Computed values

Within HSE06, NaTiGe(PO4)3 (R-3) is found to have a theoretical electronic band gap of 4.92 eV. Within r2SCAN, Na2Li2ZrSe4 (C2/m) is found to have a theoretical electronic band gap of 1.20 eV. TeSe2 (P1) was studied in HSE06, where its theoretical electronic band gap equals 1.03 eV. Within r2SCAN, Ho2AlSi2 (Immm) (remark: 4f levels left out) is found to have a theoretical electronic band gap of 0.00 eV. La3Au2Ge2 (C2/m) was studied in r2SCAN, where its theoretical electronic band gap equals 0.00 eV. LaBiO2Te (I4mm) was studied in HSE06, where its theoretical electronic band gap equals 1.39 eV. Within HSE06, Rh3Te2 (Ibam) is found to have a theoretical electronic band gap of 0.00 eV. Y3SbO3 (C2/m) was studied in HSE06, where its theoretical electronic band gap equals 0.95 eV. Fr2NaGdBr6 (Fm-3m) was studied in HSE06, where its theoretical electronic band gap equals 5.28 eV. ZrPd5In4 (P4/mmm) was studied in r2SCAN, where its theoretical electronic band gap equals 0.00 eV. FrAg4Cl7 (Immm) was studied in HSE06, where its theoretical electronic band gap equals 0.00 eV. MgSbO2Br (P2_1/m) was studied in HSE06, where its theoretical electronic band gap equals 3.75 eV. CsRb2AcF6 (C2/m) was studied in HSE06, where its theoretical electronic band gap equals 7.17 eV. Within HSE06, Pb2CuO2Cl2 (I4/mmm) is found to have a theoretical electronic band gap of 2.71 eV. Li2SrCu2Sb2 (R-3m) was studied in HSE06, where its theoretical electronic band gap equals 0.00 eV. Within HSE06, C28H22N4 (P-1) is found to have a theoretical electronic band gap of 2.59 eV.